DFT results

Crystal; Case; Theory; Remark; Result
dehydrated amorphous SiO2 with strained, exposed Si and a free OH density of 1.4 nm⁻²; band of the symmetric Hf-Cl stretch of Cl bonded to Hf (one mode per cell) at the reacting site after the step O-H* + HfCl4 → O-HfCl3* + HCl, supercell cross-section 1.5 nm²; GGA-PBEsol; "not checked against measurements; one small patch, and a learned potential made the glass; the product may have lower forms; rough, from few k-points"; IR band intensity per simulation cell (sum over both field directions parallel to the surface) 53 km/mol
clean Si(111)-2×2 with adatoms; band of the antisymmetric Si-H stretch of SiH2 bonded to C and Si (one mode per cell) at the reacting site after the step SiH3CH3(g) → SiH2CH3* + H* (at an adatom and the nearest rest atom (bare Si and bare Si)), supercell cross-section 1.5 nm²; rev-vdW-DF2; "not checked against measurements; the product may have lower forms"; infrared band strength per cell for out-of-plane polarisation 0.2 km/mol
(0001)-oriented β-Si3N4 with 6.0 NH2 and 6.0 NH surface species per nm²; band of the symmetric C-H stretch of CH3 bonded to Si (2 modes per cell) at the reacting site after the step N-H* + SiMe3(NMe2) → N-SiMe2(NMe2)* + CH4, supercell cross-section 1.5 nm²; rev-vdW-DF2; "not checked against measurements; the product may have lower forms"; infrared band strength per cell for out-of-plane polarisation 5.1 km/mol